Simulation summary

Formula; Symmetry; Method; Remark; Energy of mixing from Sr2TiPtO6 and Ca2TiPtO6 in the I4/m structure [meV/atom]
PtTiCaSrO6; I-4, No. 82; PBEsol; doubtful: the cell and its end members may not have kept one structure; 4.642